First-principles data

According to vdW-DF2, Cu6TaVTe8 [P-4m2] (+1% biaxial strain in the (110) plane) has a calculated minimum direct energy gap of 0.831 eV.
At the BLYP level, HfNi2Al5 [I4/mmm] shows an electronic density of states near the Fermi level (within about 0.2 eV) of 0.325 states/eV per atom.
At the MACE-MPA-0 (machine-learned potential) level, Ti8MoWIr6 [I4/mmm] shows a compression modulus of 198 GPa.
According to PET-OMat-S (machine-learned potential), Zr2Ti2Ge3 [C2/m] has a V/N of 20.3 A^3/atom.
According to PBEsol, CaLu2O4 [Fd-3m] has an effective mass of electrons of 0.39 m_0.
At the LDA level, Sr2Ge3S8 [C2/m] (remark: doubtful: it includes the strain energy of another functional's geometry) shows an E_form of -0.94 eV atom⁻¹.
At the HSE12s level, MnNi2 [P21/m] (ε_[100] = -3%, uniaxial) (remark: doubtful: the cells may be in different spin or electronic states, so their differences needn't come from the stated change) shows a net magnetic moment μ of 0.45 Bohr magnetons per atom.
At the SevenNet-0 (machine-learned potential) level, SrPtSb [P63/mmc] shows a V/N of 27.7 A^3/atom.
At the r2SCAN level, LaLuAl2O6 [P4/mmm] shows a directionally averaged hole effective mass (harmonic mean) of 0.839 m_0.
At the PBEsol level, SmNiRuGe2 [I-4m2] shows a net magnetic moment μ of 1.16 Bohr magnetons per atom.
According to PBEsol, Sr2Mn4Si3Ge [Amm2] (at 8 GPa) has a net magnetic moment μ of 0.72 Bohr magnetons per atom.
According to HSE06, WAl2 [P6422] (at 2 GPa) has an electronic density of states near the Fermi level (within about 0.2 eV) of 0.539 states/eV per atom.